Calculated properties

We ran rev-vdW-DF2 on the band of the rock of CH3 bonded to C (mixed with the twist of CH2 bonded to C and Mo; the higher in wavenumber of 2 such; one mode per cell) at the reacting site after the step O-MoCl4* + AlEt3 → O-MoEtCl3* + AlEt2Cl (earlier: MoCl5 binds at O-H and loses Cl as HCl) on alpha-cristobalite SiO2 (101) surface carrying 4.9 × 10¹⁴ single silanols/cm² (cell area 1.6 nm²) (remark: not checked against measurements; the product may have lower forms) and found that its per-cell infrared absorption intensity for light polarized normal to the surface is 0.0 km/mol.